BaNiF4 [Cmc21] by HSE06+D3 => calculated electronic band gap 6.2 eV
thenardite-type cadmium orthosilicate by PBE0 => cell volume per atom 13 A^3/atom